First-principles data

We ran LDA on CdSnSTe [P4/mmm, tetragonal] (at 2 GPa) and found that its electronic DOS in a window of about ±0.2 eV centered on the Fermi energy is 0.176 states/eV per atom and its Fermi-surface average of vF is 7.699 10⁵ m/s.